DFT results

- (10-10) Cu2Si surface in P-62m, no. 189, t_film = 15.9 Å: r2SCAN DOS near E_F (about ±0.2 eV) 0.266 states/eV per atom
- Sr3PbO4 in Pm-3m, no. 221: HSE06 calculated band-gap energy 2.17 eV
- Ti6Ni2N in C2/m, no. 12: HSE06 (remark: doubtful: the k-mesh, or the interpolation on it, may be too coarse) DOS near E_F (about ±0.2 eV) 0.521 states/eV per atom
- PtSe in P42/m, no. 84, neutral Se_Pt defect (site 1 of 3), 32-atom supercell, Se-rich conditions: PBEsol ΔE_f 0.41 eV